Calculated properties

Q: What does r2SCAN+U give for the (010) surface of NiCrO4 in Cmcm (ending in 2 O over Cr)?
A: The occupied surface-state level above the bulk VBM is 0.41 eV and the scalar surface stress ½ Tr f (positive if tensile) is 1.3 N/m.

Task: estimate the r2SCAN result for the neutral point defect V_S in trigonal Hg2ZnS3 in P3m1 (site 1a at 0 0 0.25, S-rich).
Answer: E_form 0.82 eV